Calculated properties

r²SCAN+U run on Li2Cu5Si4O14 (space group P-1, #2) finished: largest local moment = 0.73 μ_B, μ_0M_s = 0.00 T, energy advantage of parallel spin alignment over the best alternative arrangement = -6 meV per magnetic atom
DFT (r2SCAN) run on orthorhombic ZnSiN2 (space group Pna21), (100) surface finished: molecular H2 adsorption energy (DFT, r2SCAN) = -0.10 eV